First-principles data

- TaOAt2 (C2/m, monoclinic): r2SCAN+rVV10 shifted to the HSE06 gap index of refraction at 589 nm approximately perpendicular to the bc-plane 2.85, real part of the refractive index for E ∥ b at 589 nm 3.19, refractive index at 589 nm at 3° to the c axis 3.37
- ZrTa2Si (Cmcm, orthorhombic): DFT-r2SCAN bare plasma frequency ωpl 3.15 eV, Fermi-surface rms average of vF 3.49 ×10⁵ m/s, electrical resistivity times electron MFP 19.2 ×10⁻¹⁶ Ω m², ωp,min 2.79 eV, max. plasma freq. 3.44 eV, ρ0λ along the best axis 16.8 ×10⁻¹⁶ Ω m²